Ni4VZr2Si4 (space group Imm2, no. 44); PBEsol; magnetic moment per atom: 0.1 μ_B/atom